First-principles data

According to r2SCAN+rVV10, a film of trigonal AgScSe<sub>2</sub>(0001) on orthorhombic Ta<sub>3</sub>N<sub>5</sub>(001) has a work of separation of 1.35 J/m², a shortest distance across of 2.18 Å and an interface dipole of -0.316 eV. According to r2SCAN+rVV10, a film of fcc Au(110) on orthorhombic antiperovskite Sr<sub>3</sub>SiO(100) (remark: this method failed a lab check: work of separation) has a work of separation of 2.26 J/m². At the r2SCAN+rVV10 level, a film of cubic YPd<sub>3</sub>(110) on cubic Mg<sub>2</sub>Ge(110), lattice match 3 (remark: this method failed a lab check: work of separation) shows a work of separation of 2.84 J/m². At the r2SCAN+rVV10 level, a film of cubic HfN(100) on cubic GaSb(110) (remark: this method failed a lab check: work of separation) shows a work of separation of 1.50 J/m².